Compound & Symmetry & Method & Result \\
\hline
ZrPtSi & F$\bar{4}$3m & PBEsol, Reuss's bound at 300 K & PBEsol Reuss bulk modulus K$_R$ at room temperature 164 GPa \\
SrCaPd2P2 & P-6m2 & r²SCAN & formation energy -1.1 eV per atom \\